Simulation summary

Crystal, Space group, Case, Method, Result
TaW2, "Fmmm, #69", "Nb dopant on a W site, under -1.2% of biaxial strain in the (001) plane ({110} on the underlying cubic axes), 6.25% Nb", PBE, density of states N(E) averaged over approximately E_F ± 0.4 eV 0.537 states/eV per atom
In2Ga4Se3S3, Cm, -, PET-OMAD-S+D3(BJ) (machine-learned potential), formation energy -0.6 eV/atom